At the LAK on r2SCAN geometries level, an O vacancy holding one H (charge 0; as H on metal; the missing O was bonded to 2 In and 1 Zn; nearest metals In at 2.0 Å, In at 2.0 Å, Zn at 3.0 Å, Zn at 3.3 Å and In at 3.7 Å) in amorphous oxide of In and Zn in the atomic ratio 2:1 (remark: not checked against measurements; a learned potential made the glass; it may ionize in a larger cell; this form is never the stable one in HSE06) shows a standard deviation of the complete electron paramagnetic resonance line shape from hyperfine coupling to indium, gallium and hydrogen nuclei of 474.9 mT, an overall ESR hyperfine broadening from In, Ga and H nuclei (standard deviation σ, single dominant nucleus excluded) of 30.7 mT and a spin participation ratio (as a fraction of a cell of about 170 atoms) of 0.033.
At the HSE06 on r2SCAN geometries level, an O vacancy (charge +1; the missing O was bonded to 1 In and 3 Zn; nearest metals In at 2.1 Å, Zn at 2.1 Å, Zn at 2.4 Å, Zn at 3.0 Å and Zn at 3.1 Å) in InGaZnO4 (amorphous, low density, 4.75 g/cm³) (remark: not checked against measurements; a learned potential made the glass; it may ionize in a larger cell; this form is never the stable one in HSE06) shows a standard deviation of the complete electron paramagnetic resonance line shape from hyperfine coupling to indium, gallium and hydrogen nuclei of 567.7 mT, an overall ESR hyperfine broadening from In, Ga and H nuclei (standard deviation σ, single dominant nucleus excluded) of 34.1 mT and a spin participation ratio (as a fraction of a cell of about 170 atoms) of 0.034.
According to r²SCAN, an O vacancy (charge +1; the missing O was bonded to 1 In and 3 Zn; nearest metals Zn at 1.9 Å, In at 1.9 Å, Zn at 2.3 Å, Zn at 2.5 Å and Zn at 3.5 Å) in amorphous In-Ga-Zn oxide (In:Ga:Zn = 1:1:2) (remark: not checked against measurements; a learned potential made the glass; this form is never the stable one in HSE06) has a standard deviation of the complete electron paramagnetic resonance line shape from hyperfine coupling to indium, gallium and hydrogen nuclei of 337.7 mT, an overall ESR hyperfine broadening from In, Ga and H nuclei (standard deviation σ, single dominant nucleus excluded) of 5.4 mT and a spin participation ratio (as a fraction of a cell of about 160 atoms) of 0.050.
At the LAK on r2SCAN geometries level, an O vacancy (charge +1; the missing O was bonded to 3 In and 1 Ga; nearest metals In at 1.9 Å, In at 2.1 Å, Ga at 2.4 Å, In at 2.6 Å and In at 3.8 Å) in amorphous oxide of In and Ga in the atomic ratio 1:1 (remark: not checked against measurements; a learned potential made the glass; this form is never the stable one in HSE06) shows a standard deviation of the complete electron paramagnetic resonance line shape from hyperfine coupling to indium, gallium and hydrogen nuclei of 328.1 mT, an overall ESR hyperfine broadening from In, Ga and H nuclei (standard deviation σ, single dominant nucleus excluded) of 30.8 mT and a spin participation ratio (as a fraction of a cell of about 180 atoms) of 0.042.
At the HSE06 on r2SCAN geometries level, interstitial H (charge 0; as H on metal; nearest metals Ga at 1.8 Å, Ga at 2.3 Å, Ga at 2.7 Å, Ga at 3.0 Å and Ga at 3.0 Å) in non-crystalline Ga2O3 (remark: not checked against measurements; a learned potential made the glass; this form is never the stable one in HSE06) shows a standard deviation of the complete electron paramagnetic resonance line shape from hyperfine coupling to indium, gallium and hydrogen nuclei of 16.6 mT, an overall ESR hyperfine broadening from In, Ga and H nuclei (standard deviation σ, single dominant nucleus excluded) of 4.9 mT and a spin participation ratio (as a fraction of a cell of about 180 atoms) of 0.017.
At the r²SCAN level, an O vacancy (charge +1; the missing O was bonded to 2 Ga and 1 Zn; nearest metals Ga at 1.1 Å, Ga at 2.1 Å, Zn at 2.4 Å, Zn at 3.1 Å and Zn at 3.6 Å) in amorphous In-Ga-Zn oxide (In:Ga:Zn = 1:3:6) (remark: not checked against measurements; a learned potential made the glass; this form is never the stable one in HSE06) shows a standard deviation of the complete electron paramagnetic resonance line shape from hyperfine coupling to indium, gallium and hydrogen nuclei of 46.2 mT, an overall ESR hyperfine broadening from In, Ga and H nuclei (standard deviation σ, single dominant nucleus excluded) of 28.1 mT and a spin participation ratio (as a fraction of a cell of about 150 atoms) of 0.054.
At the r²SCAN level, an O vacancy holding one H (charge 0; with one electron trapped on metals) in amorphous mixed oxide of indium, gallium and zinc in the atomic proportions 3:1:2 (remark: not checked against measurements; a learned potential made the glass; such forms are almost never the stable ones; most sites may ionize in a larger cell) shows a standard deviation σ of the entire electron paramagnetic resonance spectrum due to indium, gallium and hydrogen hyperfine splittings, mean of 4 sites of 425.2 mT, a standard deviation σ of the entire electron paramagnetic resonance spectrum due to indium, gallium and hydrogen hyperfine splittings, smallest of 4 sites of 64.5 mT, a standard deviation σ of the entire electron paramagnetic resonance spectrum due to indium, gallium and hydrogen hyperfine splittings, largest of 4 sites of 707.9 mT and a site-to-site scatter (1σ, 4 sites) in the standard deviation of the entire EPR pattern arising from In, Ga and H hyperfine interactions of 294.7 mT.
At the LAK on r2SCAN geometries level, an O vacancy holding two H (charge +1; as H2; the missing O was bonded to 2 In, 1 Ga and 1 Zn; nearest metals Zn at 2.3 Å, In at 2.3 Å, In at 2.5 Å, Ga at 2.5 Å and In at 3.3 Å) in amorphous mixed oxide of indium, gallium and zinc in the atomic proportions 1:2:1 (remark: not checked against measurements; a learned potential made the glass; this form is never the stable one in HSE06) shows a standard deviation of the complete electron paramagnetic resonance line shape from hyperfine coupling to indium, gallium and hydrogen nuclei of 140.4 mT, an overall ESR hyperfine broadening from In, Ga and H nuclei (standard deviation σ, single dominant nucleus excluded) of 39.8 mT and a spin participation ratio (as a fraction of a cell of about 170 atoms) of 0.073.